Simulation summary

Formula & Symmetry & System & Theory & Remark & Surface energy per unit area [J/m2] & measured \\
\hline
hexagonal CoNi (11$\bar{2}$0) surface & P$\bar{6}$m2 & t$_{film}$ = 6.1 Å & BEEF-vdW & doubtful: it includes the strain energy of another functional's geometry & 2.46 & - \\
YPd2Au8 & C2/m & (100) surface, 21.6 Å film & HSE06 & doubtful: it includes the strain energy of another functional's geometry & 1.07 & - \\
orthorhombic Mg$_{2}$LaPd (0 1 0) surface & Cmcm & t$_{film}$ = 10.4 Å & PET-MAD-S 1.6 (machine-learned potential) & - & 1.01 & - \\
rhombohedral Pd$_{3}$AuSn$_{6}$ (11$\bar{2}$0) surface & R$\bar{3}$m & t$_{film}$ = 6.6 Å & PET-OMAD-S (machine-learned potential) & - & 0.77 & - \\
tetragonal MgHfSb (0 0 1) surface & P4/nmm & t$_{film}$ = 22.0 Å & r2SCAN+SOC & - & 0.60 & - \\
monoclinic Al$_{4}$GaP$_{3}$As$_{2}$ (0 1 0) surface & Cm & t$_{film}$ = 5.9 Å & SevenNet-l3i5 (machine-learned potential) & - & 0.82 & - \\
tetragonal Ti$_{2}$FeIn (1 1 0) surface & P4/mmm & t$_{film}$ = 6.1 Å & PBEsol & - & 1.72 & - \\
monoclinic aluminum(III) oxide (Al$_{2}$O$_{3}$) & C2/c & (1 1 0) slab, t$_{film}$ = 9.3 Å & r2SCAN & - & 1.43 & Al2O3 (phase not stated): mean surface energy 0.905 J/m² (face) \\
hexagonal CrNi$_{5}$ (10$\bar{1}$0) surface & P$\bar{6}$2m & t$_{film}$ = 11.0 Å & SevenNet-l3i5 (machine-learned potential) & - & 2.74 & - \\
tetragonal ScRhCuSi$_{2}$ (1 0 0) surface & I$\bar{4}$m2 & t$_{film}$ = 7.7 Å & AM05 & doubtful: it includes the strain energy of another functional's geometry & 1.99 & - \\
MnSe & P63mc & (10-10) surface, 7.2 Å film & PBEsol & not the ground state & 0.41 & - \\
hexagonal MnAu$_{3}$ (0001) surface & P6$_{3}$/mmc & t$_{film}$ = 4.7 Å & PBEsol & not the ground state & 1.01 & - \\
Zr6SnBi2 & P-62m & (10-10) surface, 20.0 Å film & MACE-MPA-0 (machine-learned potential) & - & 1.06 & - \\
orthorhombic Fr$_{5}$Br$_{4}$I (1 0 0) surface & Immm & t$_{film}$ = 7.9 Å & PBEsol & - & 0.17 & - \\
La3AuGa2 & P4/mmm & (110) surface, 5.3 Å film & r2SCAN & - & 0.82 & - \\
hexagonal Ca$_{2}$RhZn$_{3}$ (10$\bar{1}$0) surface & P6$_{3}$/mmc & t$_{film}$ = 9.2 Å & PBEsol & - & 0.83 & - \\
trigonal ZrNb$_{3}$CN$_{3}$ (11$\bar{2}$0) surface & P3m1 & t$_{film}$ = 6.1 Å & PET-OMat-S (machine-learned potential) & - & 2.33 & - \\
monoclinic Sc$_{3}$SiTe$_{2}$ (0 1 0) surface & C2/m & t$_{film}$ = 18.0 Å & PBEsol & - & 1.45 & - \\
GaAl5 & P-6m2 & (11-20) surface, 5.7 Å film & MS0 & doubtful: it includes the strain energy of another functional's geometry & 0.93 & - \\
tetragonal Ta$_{8}$Pt (1 0 0) surface & I4/mmm & t$_{film}$ = 14.4 Å & optB88-vdW & doubtful: it includes the strain energy of another functional's geometry & 3.30 & - \\
rhombohedral Y$_{5}$N (11$\bar{2}$0) surface & R$\bar{3}$m & t$_{film}$ = 5.2 Å & HSEsol & doubtful: it includes the strain energy of another functional's geometry & 1.27 & - \\
MgZn3O4 & I4/mmm & (100) surface, 4.3 Å film & MACE-MPA-0 (machine-learned potential) & - & 0.69 & - \\
triclinic RbICl (1 0 0) surface & P$\bar{1}$ & t$_{film}$ = 9.1 Å & HSE06 & - & 0.15 & - \\
tetragonal Nb$_{5}$Pd$_{4}$As$_{4}$ (1 1 0) surface & I4/m & t$_{film}$ = 14.8 Å & PBEsol & - & 1.60 & - \\